With BEEF-vdW, we obtain for W2IrPt in Cmmm (remark: doubtful: it includes the strain energy of another functional's geometry) a formation energy from the elements of -0.2 eV atom⁻¹.
Calculations on CuAgSe<sub>4</sub>O<sub>10</sub> in P-1, no. 2 with MACE-MPA-0+D3(BJ) (machine-learned potential) yield a formation energy from the elements of -0.8 eV atom⁻¹.
Calculations on In6P3AsSb2 in P3m1 with r2SCAN yield a formation energy from the elements of -0.3 eV atom⁻¹.
Calculations on Pd<sub>5</sub>PtSn<sub>2</sub> in I4/mmm, no. 139 with revTPSS (remark: doubtful: it includes the strain energy of another functional's geometry) yield a formation energy from the elements of -0.6 eV atom⁻¹.
Calculations on InGa<sub>4</sub>Al<sub>2</sub>P<sub>7</sub> in R3m, no. 160 with LDA (remark: doubtful: it includes the strain energy of another functional's geometry) yield a formation energy from the elements of -0.4 eV atom⁻¹.
Calculations on LaAuAl<sub>5</sub> in P4/mmm, no. 123 with r2SCAN yield a formation energy from the elements of -0.3 eV atom⁻¹.
With LAK, we obtain for spinel magnesium indate in Fd-3m, no. 227 (remark: doubtful: it includes the strain energy of another functional's geometry) a formation energy from the elements of -2.3 eV atom⁻¹.
Calculations on La<sub>3</sub>ZnSn<sub>2</sub> in P4/mmm, no. 123 with PBEsol yield a formation energy from the elements of -0.6 eV atom⁻¹.
Calculations on Sr<sub>2</sub>PtAl in Amm2, no. 38 with BEEF-vdW yield a formation energy from the elements of -0.6 eV atom⁻¹.
Calculations on Si<sub>3</sub>Ge<sub>2</sub>Sn in I-4m2, no. 119 with PBEsol yield a formation energy from the elements of 0.1 eV atom⁻¹.
With HSE06, we obtain for SiPtO<sub>4</sub> in P2/m, no. 10 (remark: doubtful: it includes the strain energy of another functional's geometry) a formation energy from the elements of -1.6 eV atom⁻¹.
With HSE06, we obtain for MgAg<sub>2</sub>Te<sub>2</sub> in P-3m1, no. 164 a formation energy from the elements of -0.5 eV atom⁻¹.
With PBEsol, we obtain for LaIrGe in P-6m2 a formation energy from the elements of -0.8 eV atom⁻¹.
Calculations on Mg<sub>5</sub>OSe<sub>4</sub> in Immm, no. 71 with WC (remark: doubtful: it includes the strain energy of another functional's geometry) yield a formation energy from the elements of -1.4 eV atom⁻¹.
Calculations on Bi<sub>2</sub>InO<sub>4</sub>F in C2/m, no. 12 with LDA (remark: doubtful: it includes the strain energy of another functional's geometry) yield a formation energy from the elements of -1.8 eV atom⁻¹.
With optB86b-vdW, we obtain for ordered BeS<sub>0.2</sub>Te<sub>0.8</sub> in Imm2, no. 44 (remark: doubtful: it includes the strain energy of another functional's geometry) a formation energy from the elements of -0.5 eV atom⁻¹.
Calculations on Ta<sub>2</sub>Al in Cmcm, no. 63 with HSE06 yield a formation energy from the elements of -0.2 eV atom⁻¹. When Ta2Al (P42/mnm) is measured, the formation enthalpy is -34.2 kJ/mol, or -0.118 eV/atom (298 K, Knudsen effusion mass spectrometry).
Calculations on Na<sub>2</sub>TiCrTe<sub>4</sub> in P2/m, no. 10 with TM yield a formation energy from the elements of -0.7 eV atom⁻¹.
With LDA, we obtain for MgLaAuP<sub>2</sub> in P3m1, no. 156 a formation energy from the elements of -1.0 eV atom⁻¹.
With PBEsol, we obtain for MgTi<sub>2</sub>Rh<sub>3</sub> in P4/mmm, no. 123 a formation energy from the elements of -0.8 eV atom⁻¹.
Calculations on Pb<sub>3</sub>Hg<sub>3</sub>SeTe<sub>5</sub> in Pmm2, no. 25 with r2SCAN yield a formation energy from the elements of -0.2 eV atom⁻¹.
With RPA@r2SCAN, we obtain for AlGa<sub>2</sub>B<sub>6</sub> in R-3m, no. 166 a formation energy from the elements of 0.2 eV atom⁻¹.
With PBEsol, we obtain for InAl3SbAs3 in P3m1 a formation energy from the elements of -0.3 eV atom⁻¹.
With PBEsol, we obtain for Cd3HgZn2Te6 in P3m1 a formation energy from the elements of -0.3 eV atom⁻¹.
With PBEsol, we obtain for barium zirconium oxide in R-3c, no. 167 a formation energy from the elements of -3.4 eV atom⁻¹. As measured, BaZrO3 (Pm-3m) has a formation enthalpy of -1779.4 kJ/mol.
Calculations on Ba<sub>8</sub>SiGe<sub>3</sub>O<sub>16</sub> in Pm, no. 6 with HSE06 yield a formation energy from the elements of -2.7 eV atom⁻¹.
With HSE06, we obtain for ScPdAuSn in F-43m, no. 216 a formation energy from the elements of -0.8 eV atom⁻¹.
With PBEsol, we obtain for Pb<sub>3</sub>Sn<sub>2</sub>CdTe<sub>6</sub> in C2/m, no. 12 a formation energy from the elements of -0.3 eV atom⁻¹.
Calculations on In<sub>7</sub>P<sub>2</sub>AsSb<sub>4</sub> in R3m, no. 160 with r2SCAN yield a formation energy from the elements of -0.2 eV atom⁻¹.
With PBEsol+SOC, we obtain for Ge<sub>5</sub>S<sub>2</sub>Se<sub>2</sub>Te in R3m, no. 160 (remark: doubtful: it includes the strain energy of another functional's geometry) a formation energy from the elements of -0.2 eV atom⁻¹.
Calculations on Pb3ZnSe2Te2 in R3m with mBEEF (remark: doubtful: it includes the strain energy of another functional's geometry) yield a formation energy from the elements of -0.4 eV atom⁻¹.
Calculations on NbSeS<sub>4</sub> in C2/c, no. 15 with rev-vdW-DF2 yield a formation energy from the elements of -0.5 eV atom⁻¹.